Calculated properties

Na$_{2}$AlH$_{5}$ (sodium aluminum hydride) [#123], under biaxial strain of +1.2% in the (110) plane | EV93 | hole conductivity effective mass (directional harmonic mean) 1.122 m₀ | median energy of optical excitations 7.581 eV
Sc2S3 [Fddd], +2.4% biaxial strain in the (001) plane | r²SCAN | hole conductivity effective mass (directional harmonic mean) 0.455 m₀ | elastic strain energy 9.522 meV per atom | average in-plane normal stress (+ tensile, − compressive) 2.868 GPa
W$_{9}$Cu intermetallic [#65] | AM05 | D(E) averaged from about 0.2 eV below to about 0.2 eV above E$_{F}$ 0.482 states/eV per atom
Mo$_{2}$WAl intermetallic [#123] | SCAN | atomic volume 15.3 Å^3/atom